SrZnNiSi2N (space group F222) was studied in HSE06, where its DOS within ~0.4 eV of E_F equals 0.267 states/eV per atom, its maximum zone-centre vibrational frequency of the computational cell equals 989.4 1/cm and its excess enthalpy over a mechanical mixture of I4/mmm SrNi2Si2N and I4/mmm SrZn2Si2N equals 33.09 meV/atom.

Within PBEsol, GaCsNH (space group P3m1, No. 156) is found to have a Debye temperature (elastic) of 370.5 K.

Within rVV10, NiS6F2 (space group C2/m, No. 12) is found to have a hole conductivity effective mass (directional harmonic mean) of 1.464 m0, a Voigt–Reuss–Hill shear modulus of 11.07 GPa, a Hill Young's modulus E_H of 28.93 GPa and a Poisson's ratio from the Hill-averaged bulk and shear moduli of 0.307.

Cs2BaH4 (space group I4/mmm) was studied in OFR2, where its hole conductivity effective mass (directional harmonic mean) equals 1.190 m0.

Within r2SCAN+rVV10, HfScC2 (space group P6_3/mmc, No. 194) is found to have a ΔH_f of -0.75 eV/atom.

AgZr2Sn (space group I4/mmm) was studied in MACE-MPA-0 (machine-learned potential) (remark: without LO-TO splitting), where its highest-frequency Γ mode without LO–TO splitting equals 186 1/cm.

AlIn2N3 (space group I-4m2, No. 119) (biaxially strained by +0.75% in the (001) plane) was studied in PET-OMat-S (machine-learned potential), where its cell volume per atom equals 14.1 Å³/atom.

BaNiSO (space group Cmcm) was studied in PBEsol, where its cell volume per atom equals 17.7 Å³/atom.

Cs2HgClBr3 (space group Immm) was studied in r2SCAN, where its ΔH_f equals -1.58 eV/atom.

SnCaTe2 (space group P4/mmm, No. 123) was studied in PBEsol, where its elastic stiffness c33 equals 115.2 GPa, its elastic stiffness c44 equals 12.74 GPa, its Poisson's ratio from the Hill-averaged bulk and shear moduli equals 0.265, its aggregate compressional wave velocity V_P equals 3.749 km/s, its transverse sound velocity v_t of the polycrystalline aggregate equals 2.121 km/s and its Debye temperature (elastic) equals 222.9 K.

Within SevenNet-0 (machine-learned potential), PtCuF6 (space group R-3, No. 148) (+2% strain along [0001], no Poisson relaxation) is found to have an elastic strain energy of 1.024 meV/atom and a σ (uniaxial, tension positive) of 1.260 GPa.

Within GAM, Ta3ZrSi4Te4 (space group I4mm, No. 107) (biaxially strained by +1.2% in the (001) plane) is found to have a DOS within ~0.4 eV of E_F of 0.396 states/eV per atom.